Calculated properties

Q: What does r2SCAN give for an O atom (bonded to 3 In and 1 Zn; 2.78 Å from the defect) at an O vacancy (charge +2; the missing O was bonded to 3 In and 1 Zn; nearest metals In at 2.3 Å, Zn at 2.4 Å, In at 2.7 Å, In at 2.8 Å and In at 3.0 Å) in amorphous In-Zn oxide (In:Zn = 2:1) (remark: not checked against measurements; a learned potential made the glass; includes a lasting rearrangement of the glass; without the cell's charged background, about 0.2 eV higher per unit of positive charge; with the core hole its sign may differ)?
A: The O 1s BE shift (initial state only) vs. mean O BE of the defect-free film is 0.78 eV and the initial-state O 1s core-level shift (CLS) from the same atom's binding energy in the pristine structure is 0.39 eV.

Task: estimate the rev-vdW-DF2 result for the reaction SiFCH3* → SiCH3* + F* on Mo/Si-terminated tetragonal MoSi2(110).
Answer: silicon-fluorine distance in the activated complex (bond being broken) 2.31 Å, magnitude of the imaginary frequency at the transition state in the rigid-slab approximation 174 cm⁻¹, Q_ads^TS (Bader, net) -0.62 e and zero-point energy correction to the forward activation energy -0.01 eV

Task: estimate the binary-encounter-Bethe (BEB) theory on G0W0 levels//ωB97X-D3(BJ) result for gaseous CuCl(py) (name: chloro(pyridine)copper) (remark: not checked against measurements).
Answer: maximum total ionisation cross section by electron impact 19.4 Å² and peak position of the electron-impact ionization cross section 88 eV

Q: What does DD-PBE0 on HSE06 geometries give for a Hf atom occupying a Ge lattice site in quartz-type GeO2 (charge +1, spin 1/2, about C1 symmetry, nucleus: O with 1 Ge at 1.74 Å and 1 Hf at 1.90 Å, 3.05 Å from the atom with the most spin)?
A: The ¹⁷O hyperfine coupling (Axx + Ayy + Azz)/3 is -5.88 MHz, the electron–nuclear dipolar coupling constant T for ¹⁷O (A∥ = A_iso + 2T) is -6.74 MHz, the ¹⁷O quadrupolar coupling constant CQ is -4.44 MHz and the ∫(ρ↑ − ρ↓) dV over the atom's Voronoi cell is 0.038 electrons.

Task: estimate the r2SCAN ΔSCF result for an O atom (neighbours Zn at 1.93 Å (which has 4 O), Zn at 2.03 Å (4 O), Zn at 2.11 Å (4 O), In at 2.15 Å (5 O); 2.37 Å from the defect) at an O vacancy with one H 3.5 Å away (charge -1; as H on metal; the missing O was bonded to 1 In and 3 Zn; the metals nearest to the vacant site are Zn at 1.5 Å, Zn at 2.0 Å, Zn at 2.1 Å, In at 2.1 Å and In at 3.5 Å) in amorphous In-Zn mixed oxide with a molar In-to-Zn ratio of 1:3 (remark: not checked against measurements; a learned potential made the glass; it may ionize in a larger cell; metals trap two of the electrons, and in HSE06 such forms are almost never as stable as charge +1; without the cell's charged background, about 0.2 eV higher per unit of positive charge).
Answer: O 1s XPS binding energy shift vs. the mean over O atoms in the defect-free film -0.32 eV

Task: estimate the RPBE on r2SCAN geometries result for a vanadium atom occupying a Zr lattice site in ZrB2 in P6/mmm, #191 (element-rich limits at μi = μi(pure element) or where a vacancy formation energy reaches zero, other compounds neglected) (remark: not checked against measurements; may not be converged with the cell's size).
Answer: heat of solution of bulk vanadium at the Zr-rich limit 1.76 eV and heat of solution of bulk vanadium at the B-rich limit -1.23 eV

Q: What does HSE06 on r2SCAN geometries give for BAs:Be (F-43m, N_Be = 5.7×10²⁰ cm⁻³, 1.56% of B sites) (non-SOC calculation, ordered array of neutral impurities, host at its undoped r2SCAN lattice constants) (remark: not checked against measurements)?
A: The EV − EF is 0.247 eV and the conduction band edge energy measured from the Fermi level is 2.000 eV.

Task: estimate the ωB97X-D3(BJ) result for the transition state of the gas-phase abstraction Ru(cod)(CO)3 + H → Ru(cyclo[CH2CH2CHCHCH2CHCHCH])(CO)3 + H2 (doublet path; cod: 1,5-cyclooctadiene).
Answer: imaginary-mode wavenumber (magnitude) 1314 cm⁻¹, Hirshfeld charge of the first reactant fragment 0.05 e and net spin population on the first reactant fragment 0.50

Task: estimate the rev-vdW-DF2 result for the band of the Si-O stretch of OH bonded to Si (mixed with the bend of OH bonded to Si; motion of the slab's own bonds; the higher in wavenumber of 2 such; one mode per cell) at the reacting site before the step O-H* + Si(nPr)(OMe)3 → O-Si(OMe)3* + C3H8 on SiO2 (amorphous, surface OH: 4.1 nm⁻²) (A_cell = 1.5 nm²) (remark: such values missed their lab check in r2SCAN+rVV10; one small patch, and a learned potential made the glass).
Answer: vibrational frequency in the harmonic approximation 1039 cm⁻¹

Task: estimate the r2SCAN on HSE06 geometries result for a Ge–F defect pair (Ge_Si–F_C) in 4H-SiC in P6_3mc, #186 (4H polytype, charge 0, spin 1/2, on the hexagonal site of Si and the quasi-cubic site of C, about C1 symmetry, nucleus: C with 4 Si at 1.83 to 1.89 Å, 1.83 Å from the atom with the most spin) (remark: in a test radical the isotropic part was over 25% off the all-electron value).
Answer: ¹³C Fermi contact term a 29.4 MHz and dipolar part of the ¹³C hyperfine interaction, (A∥ − A_iso)/2 2.30 MHz

Q: What does DD-PBE0 on r2SCAN geometries give for interstitial Co in amorphous Hf2Si2O5N2 (charge +3, Fermi level at the gap centre, ⟨lowest-energy site⟩ averaged over the simulation cells) (remark: not checked against measurements; a learned potential made the glass; charge or spin leaves the guest in some cells; this method may prefer other sites)?
A: The solution energy (atomic Co reference) is -1.20 eV.

Q: What does HSE06 give for a Bi–Au defect pair (Bi_Si–Au_Si) in Si (energetically preferred configuration in each charge state) (remark: the spin is unsure)?
A: The hydrostatic strain-induced shift in formation energy for charge state q = 0 at ΔV/V = -1.5% is 167 meV, the hydrostatic strain-induced shift in formation energy for charge state q = 0 at ΔV/V = +1.5% is -164 meV, the strain-induced change in formation energy of the defect in charge state 0, most favourable orientation, (001) biaxial strain of -2% is 103 meV, the strain-induced change in formation energy of the defect in charge state 0, most favourable orientation, (001) biaxial strain of +2% is -514 meV, the change in defect formation energy at -1% strain under uniaxial stress along [110] for charge state 0, most favorable orientation is -49 meV and the change in defect formation energy at +1% strain under uniaxial stress along [110] for charge state 0, most favorable orientation is -144 meV.

Task: estimate the r2SCAN result for a Ge–Ge defect pair (Ge_Zr–Ge_Zr) in monoclinic ZrO2 (net charge 0 e).
Answer: Bader atomic charge at a single Zr site (distance to defect centre: 2.8 Å) 2.67 e, Bader atomic charge at a single O site (distance to defect centre: 2.9 Å) -1.33 e, Bader atomic charge at a single O site (distance to defect centre: 3.0 Å) -1.32 e, Bader atomic charge at a single O site (distance to defect centre: 3.4 Å) -1.29 e, Bader atomic charge at a single O site (distance to defect centre: 3.7 Å) -1.34 e and average Bader charge of 2 O atoms 3.8 Å from the defect center -1.31 e

Task: estimate the r2SCAN on HSE06 geometries result for a Cr atom occupying a Ti lattice site in rutile TiO2 in P4_2/mnm, #136 (charge +1, spin 1/2, about C1 symmetry, nucleus: O with 1 Cr at 1.91 Å and 2 Ti at 1.96 to 1.99 Å, 1.91 Å from the atom with the most spin) (remark: in a test radical the isotropic part was over 25% off the all-electron value).
Answer: ¹⁷O hyperfine coupling (Axx + Ayy + Azz)/3 1.52 MHz and electron–nuclear dipolar coupling constant T for ¹⁷O (A∥ = A_iso + 2T) -5.10 MHz

Q: What does r2SCAN+rVV10 give for an O atom (bonded to C, and to Al of the surface) of intact adsorbed acetic acid on AlN(0001) surface with three F atoms per four surface Al atoms (adsorbed at an areal density of 1.00/nm²) (remark: the slab has an unscreened polarization field; a bond of the surface opens)?
A: The interatomic distance between bonded O and C atoms is 1.23 Å, the d(O–Al_surf) is 1.87 Å and the height h above the top non-H atom of the adsorbate-free slab is 0.0 Å.

Task: estimate the ωB97X-D3(BJ) result for gaseous V(O)Et3⁻ (doublet, anion of: triethyloxovanadium).
Answer: ZPVE 5.269 eV

Task: estimate the ωB97M-V/C-PCM//B3LYP-D4 result for the aqueous cleavage of the Si-N bond of SiF3-NHSi(NH2)3 (a cluster model of silicon nitride) by H3PO4 (3 further explicit waters, etchant at 1 mol/L, associative path) (remark: this method missed its lab check).
Answer: Gibbs free energy of the reactant complex relative to the separated reactants at 25 °C 4.0 kJ mol⁻¹, Gibbs free energy change at 25 °C from the separated reactants to transition state 1 (Si-O bond-forming step) 13.7 kJ mol⁻¹, G_rel of the 1st intermediate (adduct, T = 25 °C, referenced to separated reactants) -19.9 kJ mol⁻¹, Gibbs energy ΔG at 25 °C of transition state 2 (2 hydrogen transfers) referenced to infinitely separated reactants 19.1 kJ mol⁻¹, Gibbs energy ΔG of the 2nd intermediate (addition complex) relative to the infinitely separated reactants at 25 °C -23.2 kJ mol⁻¹ and ΔG(TS3, Si–N cleavage) vs. separated reactants at 25 °C -15.4 kJ mol⁻¹

Q: What does ωB97M-V//r2SCAN+rVV10 give for the reaction La* + 3 Cl* + DME(g) → La vacancy + LaCl3(DME)(g) (DME = 1,2-dimethoxyethane) at a top La atom (originally bonded to 8 Cl) on LaCl3(10-10) surface (A = 1.96 nm² per surface cell) (remark: not checked against measurements)?
A: The overall ΔE per removed atom is 3.48 eV.

Task: estimate the ωB97X-D3(BJ) result for an intermediate in the gas-phase oxidative addition of N2H4 to NiCl2 to give Ni(NH2)2Cl2 (triplet PES, product bonds already made and reactant bonds still in place).
Answer: S − ΣS(free reactants) at 298 K, 1 bar -140.4 J/(mol K), Hirshfeld charge of the first reactant fragment -0.42 e and net spin population on the first reactant fragment 1.83

Task: estimate the LC-ωPBE-D3(BJ)/SMD//B3LYP-D4 result for the aqueous cleavage of the Si-N bond of SiF3-NHSiF3 (a cluster model of silicon nitride) by acid hydrolysis with H3O⁺ (3 further explicit waters, etchant at 1 mol/L, associative path) (remark: this method missed its lab check; probably too high, as the hydronium must stay beside the bond).
Answer: Gibbs free energy of the reactant complex relative to the separated reactants at 25 °C 32.8 kJ mol⁻¹, Gibbs free energy change at 25 °C from the separated reactants to transition state 1 (Si-O bond-forming step) 44.6 kJ mol⁻¹, G_rel of the 1st intermediate (adduct, T = 25 °C, referenced to separated reactants) 33.4 kJ mol⁻¹, Gibbs energy ΔG of the 2nd intermediate (addition complex) relative to the infinitely separated reactants at 25 °C 37.5 kJ mol⁻¹, free energy of the H-transfer transition state TS3 relative to the isolated reactants at 25 °C 45.6 kJ mol⁻¹ and ΔG(INT3, adduct) vs. separated reactants at 25 °C 21.9 kJ mol⁻¹

Q: What does r2SCAN give for diffusion of the interstitial N along the coincidence interface of NiAl(110) with N-terminated wurtzite AlN(000-1) (8:11 coincidence cell, rotation angle 12.4°, AlN strained by 3.7% and -2.7%) (remark: this method missed its lab check; an idealized interface)?
A: The segregation energy referenced to the identical defect in bulk NiAl (negative values favor segregation) is -2.21 eV.

Q: What does r2SCAN+rVV10//rev-vdW-DF2 give for the dissociation of adsorbed Si3H8 into adsorbed SiH3SiH2SiH2 and adsorbed H on the Si-terminated (011) surface of IrSi (b < a < c setting) precovered with 8.9 Cl per nm² (lateral cell area: 1.57 nm²) (remark: the same calculation in rev-vdW-DF2 missed its lab check on clean surfaces' barriers; the saddle has no imaginary mode on a rigid slab; any barrier to entering the layer is left out; DFT didn't follow the whole path)?
A: The ETS − E(gas-phase reactant) is -0.08 eV.

Q: What does r2SCAN give for a Ga atom (bonded to 4 O; to 5 O without the defect; 2.52 Å from the defect) at an O vacancy holding one H (charge +1; as H on metal; the missing O was bonded to 4 Ga; nearest metals Ga at 1.9 Å, Ga at 2.2 Å, Ga at 2.3 Å, Ga at 2.5 Å and Ga at 3.3 Å) in amorphous In-Ga mixed oxide with a molar In-to-Ga ratio of 1:5 (remark: not checked against measurements; a learned potential made the glass; without the cell's charged background, about 0.2 eV higher per unit of positive charge; with the core hole its sign may differ)?
A: The Ga 1s BE shift (initial state only) vs. mean Ga BE of the defect-free film is 0.25 eV and the initial-state Ga 1s core-level shift (CLS) from the same atom's binding energy in the pristine structure is 0.20 eV.

Q: What does LAK on r2SCAN geometries give for an O atom (bonded to 1 In and 2 Ga; 2.89 Å from the defect) at an O vacancy holding one H (charge -1; as H on metal; the missing O was bonded to 1 In, 2 Ga and 1 Zn; nearest metals Zn at 1.9 Å, Ga at 1.9 Å, In at 2.5 Å, Ga at 2.9 Å and Ga at 3.1 Å) in am-InGaZnO4 (remark: such values missed their lab check; a learned potential made the glass; it may ionize in a larger cell; metals trap two of the electrons, and in HSE06 such forms are almost never as stable as charge +1; includes a lasting rearrangement of the glass)?
A: The ¹⁷O quadrupole coupling constant (C_Q) is 4.62 MHz.